## α-alumina [R-3c], W interstitial (W$_{\mathrm{i}}$), charge +2, spin 1, about S6 symmetry, nucleus: Al with 6 O at 1.81 to 2.00 Å, 2.89 Å from the atom with the most spin, mean of 6 alike
DD-PBE0 on HSE06 geometries results
remark: the isotropic part lacks core polarization
isotropic hyperfine parameter a for ²⁷Al: 4.42 MHz
²⁷Al anisotropic hyperfine constant b (A∥ = a + 2b): 0.69 MHz

## wurtzite AlN [P63mc], Ag on Al's site, charge -1, spin 1/2, about C3v symmetry, nucleus: Al with 4 N at 1.86 to 1.91 Å, 1.86 Å from the atom with the most spin, mean of 3 alike
PBEsol on HSE06 geometries results
remark: the isotropic part lacks core polarization
isotropic hyperfine parameter a for ²⁷Al: -11.0 MHz
²⁷Al anisotropic hyperfine constant b (A∥ = a + 2b): 0.44 MHz